First-principles data

ZnO(0001) (wurtzite, hydroxylated, 5.6 bridging OH/nm²), surface Zn atom (bonded to 4 O; 1.3 Å below the adsorbate-free surface's top heavy atom; one of 2 alike) beside reacted iPrOH (split into C3H7O (on Zn) and H (on O)), coverage 0.92 × 10¹⁴ cm⁻²
functional: HSE06 ΔSCF on r2SCAN+rVV10 geometries
remark: the slab has an unscreened polarization field; the slab's own field lowers the top's lines by roughly 0.2 eV against the substrate's; other products may be lower
XPS chemical shift of Zn 2p3/2 from the substrate component: 0.73 eV